DFT results

When a (100) slab of tetragonal lanthanum palladium gold germanide (LaPdAuGe2) (P4/nmm) (film thickness 8.8 Å) is calculated with r2SCAN meta-GGA, the mean density of states in a window of roughly ±0.2 eV centred on EF is 0.617 states/eV per atom. When the (100) surface of ScCuB (Cmcm) (6.8 Å film) is calculated with HSE06 hybrid DFT, the mean density of states in a window of roughly ±0.2 eV centred on EF is 0.405 states/eV per atom. We ran HSEsol on cubic intermetallic MgScCu2 (Fm-3m) and found that its mean density of states in a window of roughly ±0.2 eV centred on EF is 0.542 states/eV per atom and its mean Fermi velocity ⟨vF⟩ is 6.144 10⁵ m/s. We ran HSE12s on Nb5Mo4Cu (P4/mmm) and found that its mean density of states in a window of roughly ±0.2 eV centred on EF is 0.683 states/eV per atom. We ran SG4 on tetragonal intermetallic RuIrCu (P4/nmm) and found that its mean density of states in a window of roughly ±0.2 eV centred on EF is 0.731 states/eV per atom. We ran GAM on orthorhombic intermetallic ZrCoGa2 (Cmcm) and found that its mean density of states in a window of roughly ±0.2 eV centred on EF is 0.530 states/eV per atom. When tetragonal intermetallic Ca5RhPd4 (P4/mmm) is calculated with r2SCAN+SOC, the mean density of states in a window of roughly ±0.2 eV centred on EF is 0.363 states/eV per atom. We ran HSE03 on a (010) slab of orthorhombic intermetallic Ba3Au3Ag2 (Cmcm) (film thickness 11.6 Å) and found that its mean density of states in a window of roughly ±0.2 eV centred on EF is 0.435 states/eV per atom. When a (010) slab of monoclinic intermetallic Sr3PdCu (P2_1/m) (film thickness 8.3 Å) is calculated with HSE06 hybrid DFT, the mean density of states in a window of roughly ±0.2 eV centred on EF is 0.471 states/eV per atom. We ran DFT-LDA on a (100) slab of orthorhombic intermetallic Pd3AuIn (Cmcm) (film thickness 9.2 Å) and found that its mean density of states in a window of roughly ±0.2 eV centred on EF is 0.546 states/eV per atom. We ran vdW-DF2 on the (110) surface of RuPtNi3Al5 (P4mm) (8.4 Å film) and found that its mean density of states in a window of roughly ±0.2 eV centred on EF is 0.514 states/eV per atom. When a (001) slab of orthorhombic zirconium molybdenum silicide (Zr2MoSi6) (C222) (film thickness 6.7 Å) is calculated with r2SCAN meta-GGA, the mean density of states in a window of roughly ±0.2 eV centred on EF is 0.557 states/eV per atom.